formula	system	method	remark	E<sub>t</sub> − E<sub>v</sub> (+2/0), 4H-SiC [eV]
an O dangling bond (backed by one Si) with added CH3 near the interface of SiO2 on the polar faces of 4H-SiC	3.3 Å into the amorphous SiO2 from interface 1, the Si face, (0001), of 4H-SiC against SiO2	TASK	one site in one model; a lower structure may be missing; the same calculation in HSE06 missed its lab check	0.26